Computed values

At the PET-OMAD-S+D3(BJ) (machine-learned potential) level, NaLaScNbO6 (space group C2/m) (uniaxial strain ∥ [100]: +1%) shows an E_strain of 0.847 meV per atom and a longitudinal stress in uniaxial tension (+) or compression (−) of 2.194 GPa.